Computed values

Calculations on bromine substituting for sulfur (site 1 of 3) in Ti<sub>4</sub>PdS<sub>8</sub> in #12 (1 out of 16) with r2SCAN yield a density of electronic states g(E) within roughly 0.4 eV on either side of the Fermi level of 0.415 states/eV per atom.
With r2SCAN+D3(BJ)-ATM, we obtain for the (010) face of Li<sub>3</sub>TaO<sub>4</sub> in #12 (4.6 Å thick film) an E<sub>vac</sub> − E<sub>CBM</sub> of 4.70 eV.
Calculations on a neutral N interstitial in BaPtAuAs2 in P4/nmm (30-atom cell) with HSE12s yield a density of electronic states g(E) within roughly 0.4 eV on either side of the Fermi level of 0.287 states/eV per atom.
With r2SCAN, we obtain for the (101) face of KGaPo<sub>2</sub> in #140 (11.0 Å thick film) a surface energy per unit area of 0.27 J/m2.